According to LDA, a (0001) film of CoCu2 (about 13 Å thick ({111} on the underlying cubic axes), with Mg for the outermost Cu) has a magnetic moment per atom of 0.41 μB/atom.
According to GGA-PBEsol, RuCoPtNi (P4mm) (remark: doubtful) has a magnetic moment per atom of 0.28 μB/atom.
According to vdW-DF2, TiVO4 (Cmmm) has a magnetic moment per atom of 0.17 μB/atom.
At the GGA-PBEsol level, the (110) face of CoCuAl2 (P4/mmm) (4.0 Å film) shows a magnetic moment per atom of 0.16 μB/atom.
According to vdW-DF-cx, YNi5 (P6/mmm) has a magnetic moment per atom of 0.20 μB/atom.
At the HSE level, the (001) face of epsilon-iron monosilicide (P2_13) (8.8 Å film) shows a magnetic moment per atom of 0.92 μB/atom.
According to GGA-PBEsol, CeFeSi (P4/nmm) has a magnetic moment per atom of 0.04 μB/atom.
According to GGA-PBEsol, the (0001) face of α-cobalt metal (P6_3/mmc) (5.9 Å film) has a magnetic moment per atom of 1.62 μB/atom.
According to GGA-PBEsol, the (111) face of cerium hexaboride (Pm-3m) (7.1 Å film) has a magnetic moment per atom of 0.07 μB/atom.
According to LDA, the (111) surface of L12 Pd3Fe (Pm-3m) (11.2 Å film) (remark: doubtful) has a magnetic moment per atom of 1.04 μB/atom.
According to GGA-PBE, the (11-20) face of CoPtCu (P3m1) (5.3 Å film) has a magnetic moment per atom of 0.71 μB/atom.
At the GGA-PBEsol level, the (110) face of FeCo2Pt3 (P4/mmm) (3.8 Å film) shows a magnetic moment per atom of 1.42 μB/atom.
According to GGA-PBEsol, the (001) face of PtNi2 (P2/m) (6.3 Å film) has a magnetic moment per atom of 0.58 μB/atom.
At the GGA-PBEsol level, D022 VPd3 (I4/mmm) shows a magnetic moment per atom of 0.09 μB/atom.
According to LDA, the (11-20) face of CoNi (R-3m) (6.1 Å film) has a magnetic moment per atom of 1.19 μB/atom.
According to GGA-PBE, manganese disulphide (Pa-3) has a magnetic moment per atom of 0.34 μB/atom.
According to GGA-PBEsol, a (111) film of PtFe3 (about 8 Å thick, with Au for the outermost Pt) has a magnetic moment per atom of 2.05 μB/atom.
According to GGA-PBEsol, the (001) surface of CoPt (P2/m) (6.5 Å film) has a magnetic moment per atom of 1.14 μB/atom.
According to GGA-PBE, the (110) surface of CoRu (P4/mmm) (3.6 Å film) (remark: doubtful) has a magnetic moment per atom of 0.70 μB/atom.
According to RPBE, a (100) film of IrCo2Ni (about 10 Å thick ({100} on the underlying tetragonal axes)) has a magnetic moment per atom of 1.18 μB/atom.
At the LDA level, the (110) face of manganese monosulfide (Fm-3m) (8.5 Å film) shows a magnetic moment per atom of 1.84 μB/atom.
At the PBE+rVV10L level, a thin film exposing the (100) face of PdNi5 (about 8 Å thick ({110} on the underlying cubic axes)) shows a magnetic moment per atom of 0.63 μB/atom.
According to GGA-PBEsol, manganese aluminium boride MAB phase (Cmmm) has a magnetic moment per atom of 0.12 μB/atom.
At the GGA-PBE level, the (0001) face of samarium metal (P6_3/mmc) (6.1 Å film) shows a magnetic moment per atom of 6.52 μB/atom.